Computed values

a-InGaZnO4 at a low density of 5.53 g/cm³, O atom (bonded to 1 Ga and 3 Zn; 3.13 Å from the defect) at interstitial H (charge -1; as a hydroxyl; nearest metals Ga at 2.2 Å, Zn at 2.4 Å, In at 2.7 Å, Ga at 2.8 Å and Zn at 2.9 Å); r²SCAN (remark: such values missed their lab check; a learned potential made the glass; metals trap two of the electrons, and in HSE06 such forms are almost never as stable as charge +1; includes a lasting rearrangement of the glass; the sign means little, as η is near 1); NQCC C_Q for ¹⁷O -2.69 MHz; EFG tensor asymmetry 0.96